DFT results

With r²SCAN, we obtain for an O atom (bonded to 3 In; 2.62 Å from the defect) at an O vacancy (charge +2; the missing O was bonded to 2 In and 1 Ga; nearest metals Ga at 2.0 Å, In at 2.4 Å, Zn at 2.8 Å, Ga at 2.8 Å and In at 2.8 Å) in amorphous InGaZnO4 of low density (4.75 g/cm³) (remark: not checked against measurements; a learned potential made the glass; includes a lasting rearrangement of the glass; without the cell's charged background, about 0.2 eV higher per unit of positive charge; with the core hole its sign may differ) an initial-state contribution to the O 1s binding energy shift from the average over O atoms in the defect-free film of 0.48 eV and an initial-state oxygen 1s core-electron binding energy minus that of the same atom without the defect of 0.69 eV.